Computed values

We ran HSE06 on r2SCAN geometries on an In atom (bonded to 5 O; to 6 O without the defect; 3.44 Å from the defect) at an O vacancy with one H 2.0 Å away (charge -1; as H on metal; the missing O was bonded to 1 In, 1 Ga and 1 Zn; the metals nearest to the vacant site are Zn at 1.6 Å, Ga at 1.7 Å, In at 2.3 Å, Zn at 3.4 Å and In at 3.4 Å) in amorphous In-Ga-Zn oxide (In:Ga:Zn = 5:1:6) (remark: such values missed their lab check, which had only other elements; a learned potential made the glass; it may ionize in a larger cell; metals trap two of the electrons, and in HSE06 such forms are almost never as stable as charge +1) and found that its C_Q(¹¹⁵In) is -280 MHz.

We ran HSE06 on r2SCAN geometries on an In atom (bonded to 5 O; 3.32 Å from the defect) at interstitial H (charge -1; as H on metal; nearest metals Ga at 1.9 Å, In at 1.9 Å, Ga at 3.0 Å, Ga at 3.2 Å and Ga at 3.3 Å) in a-InGaZnO (In:Ga:Zn = 2:3:1) (remark: such values missed their lab check, which had only other elements; a learned potential made the glass; usually not the lowest form at this charge) and found that its C_Q(¹¹⁵In) is 324 MHz.

We ran r2SCAN with semicore states on an In atom (bonded to 6 O at 2.06 to 2.63 Å) in amorphous indium-zinc oxide (5:1 In:Zn) (defect-free, melt-quenched sample 3) (remark: such values missed their lab check, which had only other elements; a learned potential made the glass) and found that its C_Q(¹¹⁵In) is 258 MHz.

When an In atom (bonded to 6 O; 3.19 Å from the defect) at an O vacancy holding one H (charge -1; as H on metal; the missing O was bonded to 4 In; nearest metals In at 1.7 Å, In at 2.3 Å, In at 2.4 Å, In at 2.7 Å and In at 3.2 Å) in amorphous indium-gallium oxide (3:1 In:Ga) is calculated with LAK on r2SCAN geometries (remark: such values missed their lab check, which had only other elements; a learned potential made the glass; it may ionize in a larger cell; metals trap two of the electrons, and in HSE06 such forms are almost never as stable as charge +1), the C_Q(¹¹⁵In) is -224 MHz.

When an In atom (bonded to 5 O and 1 H; to 6 O without the defect; 2.16 Å from the defect) at an O vacancy holding one H (charge +1; as H on metal; the missing O was bonded to 2 In and 1 Ga; nearest metals Ga at 1.8 Å, In at 2.2 Å, In at 2.3 Å, In at 3.6 Å and Ga at 3.7 Å) in a-InGaZnO (In:Ga:Zn = 3:2:1) is calculated with DFT-r2SCAN (remark: such values missed their lab check, which had only other elements; a learned potential made the glass), the C_Q(¹¹⁵In) is -229 MHz and the η (EFG) is 0.30.

When an In atom (bonded to 6 O at 2.08 to 2.44 Å) in amorphous In-Ga-Zn oxide (In:Ga:Zn = 3:1:1) (defect-free, quenched sample 8) is calculated with r2SCAN with semicore states (remark: such values missed their lab check, which had only other elements; a learned potential made the glass), the C_Q(¹¹⁵In) is -158 MHz.

We ran HSE06 on r2SCAN geometries on an In atom (bonded to 4 O; 3.51 Å from the defect) at interstitial H (charge -1; as a hydroxyl; nearest metals Zn at 2.4 Å, Ga at 2.5 Å, Ga at 2.5 Å, Ga at 2.6 Å and Zn at 3.3 Å) in amorphous In-Ga-Zn oxide (In:Ga:Zn = 2:1:3) (remark: such values missed their lab check, which had only other elements; a learned potential made the glass; metals trap two of the electrons, and in HSE06 such forms are almost never as stable as charge +1; includes a lasting rearrangement of the glass; the sign means little, as η is near 1) and found that its C_Q(¹¹⁵In) is 329 MHz.

We ran LAK on r2SCAN geometries on an In atom (bonded to 5 O; to 4 O without the defect; 3.74 Å from the defect) at an O vacancy (charge 0; the missing O was bonded to 4 In; nearest metals In at 1.7 Å, In at 1.9 Å, In at 2.3 Å, In at 2.4 Å and Ga at 3.5 Å) in amorphous indium-gallium oxide (2:1 In:Ga) (remark: such values missed their lab check, which had only other elements; a learned potential made the glass; it may ionize in a larger cell) and found that its C_Q(¹¹⁵In) is 164 MHz.

We ran LAK on r2SCAN geometries on an In atom (bonded to 6 O; 3.80 Å from the defect) at an O vacancy holding one H (charge -1; as H on metal; the missing O was bonded to 2 In and 1 Zn; nearest metals In at 1.4 Å, In at 2.0 Å, Zn at 3.1 Å, Zn at 3.2 Å and In at 3.7 Å) in amorphous In-Zn oxide (In:Zn = 2:1) (remark: such values missed their lab check, which had only other elements; a learned potential made the glass; metals trap two of the electrons, and in HSE06 such forms are almost never as stable as charge +1; includes a lasting rearrangement of the glass) and found that its C_Q(¹¹⁵In) is 206 MHz.

We ran LAK on r2SCAN geometries on an In atom (with a share of the trapped electrons; neighbours O at 2.18, 2.25, 2.26, 2.36 and 2.43 Å; nearest metal Zn at 2.84 Å; 1.83 Å from the defect) at an O vacancy (charge 0; the missing O was bonded to 1 In and 2 Zn; nearest metals Zn at 1.7 Å, Zn at 1.8 Å, In at 1.8 Å, In at 3.2 Å and Ga at 3.5 Å) in a-InGaZnO (In:Ga:Zn = 3:1:2) (remark: such values missed their lab check, which had only other elements; a learned potential made the glass) and found that its C_Q(¹¹⁵In) is -290 MHz and its η (EFG) is 0.07.

When an In atom (bonded to 5 O; 3.45 Å from the defect) at an O vacancy (charge +2; the missing O was bonded to 2 In and 1 Ga; nearest metals Ga at 2.1 Å, In at 2.4 Å, In at 2.4 Å, Zn at 2.9 Å and In at 3.5 Å) in a-InGaZnO (In:Ga:Zn = 10:1:1) is calculated with HSE06 on r2SCAN geometries (remark: such values missed their lab check, which had only other elements; a learned potential made the glass; the sign means little, as η is near 1), the C_Q(¹¹⁵In) is -173 MHz.

When an In atom (bonded to 5 O at 2.05 to 2.26 Å) in a-InGaZnO (In:Ga:Zn = 4:1:1) (defect-free, melt-quenched sample 7) is calculated with LAK on r2SCAN geometries (remark: such values missed their lab check, which had only other elements; a learned potential made the glass), the C_Q(¹¹⁵In) is -182 MHz.

We ran DFT-r2SCAN on an In atom (bonded to 5 O; 3.92 Å from the defect) at an O vacancy holding one H (charge +1; as H on metal; the missing O was bonded to 1 In and 2 Ga; nearest metals Ga at 1.7 Å, Ga at 2.2 Å, In at 2.3 Å, In at 3.0 Å and Zn at 3.4 Å) in a-InGaZnO (In:Ga:Zn = 2:1:1) (remark: such values missed their lab check, which had only other elements; a learned potential made the glass) and found that its C_Q(¹¹⁵In) is -82 MHz and its η (EFG) is 0.47.

When an In atom (bonded to 6 O; 3.81 Å from the defect) at interstitial H (charge -1; as H on metal; nearest metals Zn at 1.7 Å, Zn at 2.0 Å, In at 2.0 Å, In at 2.8 Å and Zn at 3.3 Å) in amorphous indium-zinc oxide (1:2 In:Zn) is calculated with LAK on r2SCAN geometries (remark: such values missed their lab check, which had only other elements; a learned potential made the glass; it may ionize in a larger cell; usually not the lowest form at this charge), the C_Q(¹¹⁵In) is -123 MHz.

We ran DFT-r2SCAN on an In atom (bonded to 5 O and 1 H; to 6 O without the defect; 2.03 Å from the defect) at an O vacancy holding one H (charge +1; as H on metal; the missing O was bonded to 2 In, 1 Ga and 1 Zn; nearest metals In at 2.0 Å, Zn at 2.1 Å, In at 2.4 Å, Ga at 3.0 Å and Ga at 3.3 Å) in a-InGaZnO (In:Ga:Zn = 1:3:2) (remark: such values missed their lab check, which had only other elements; a learned potential made the glass) and found that its C_Q(¹¹⁵In) is 149 MHz and its η (EFG) is 0.47.

When an In atom (bonded to 5 O at 2.08 to 2.21 Å) in amorphous-phase In<sub>2</sub>O<sub>3</sub> (defect-free, melt-quenched sample 6) is calculated with LAK on r2SCAN geometries (remark: such values missed their lab check, which had only other elements; a learned potential made the glass; the sign means little, as η is near 1), the C_Q(¹¹⁵In) is 105 MHz.